Simulation summary

Calculations on the point defect $\mathrm{N_{Se}}$ (site 4 of 4) in monoclinic Hf$_2$ZrS$_2$Se$_4$ (Cm) (1 in 12) with SevenNet-0+D3(BJ) (machine-learned potential) yield a substitution energy of 0.53 eV.
Calculations on half-Heusler LiCdAs (F-43m) with PBE (remark: doubtful) yield a G$_{Hill}$ of 26.68 GPa, a Young's modulus (Voigt–Reuss–Hill average) of 67.43 GPa, an elastic modulus C$_{11}$ of 78.19 GPa, an elastic modulus C$_{12}$ of 32.19 GPa, an elastic modulus C$_{44}$ of 29.46 GPa and a Poisson's ratio (Voigt–Reuss–Hill average) of 0.264.
With RPBE, we obtain for orthorhombic HfTiB$_4$ (Immm) (remark: doubtful: it includes the strain energy of another functional's geometry) a formation energy per atom of -0.98 eV/atom.
With PBE+rVV10L, we obtain for a slab cut parallel to the (11$\bar{2}$0) plane of SrMg$_2$CO (about 8 Å thick (on the ordered crystal's own axes)) an E$_{vac}$ − E$_F$ of 3.00 eV.
Calculations on orthorhombic CaMgSnPBr$_3$ (Pmmm) with PBEsol yield an average volume per atom of 27.0 A^3/atom.
Calculations on a slab cut parallel to the (001) plane of W$_2$Mo (about 14 Å thick, with Ta for the outermost W) with PBE yield an E$_{vac}$ − E$_F$ of 4.12 eV.
Calculations on a slab cut parallel to the (10$\bar{1}$0) plane of Ni (about 9 Å thick) with PBE yield a net magnetic moment μ of 0.66 Bohr magnetons per atom.
With r2SCAN+D3(BJ)-ATM, we obtain for B11 ZrAg (P4/nmm) a density of states N(E) averaged over approximately E$_F$ ± 0.4 eV of 0.523 states/eV per atom.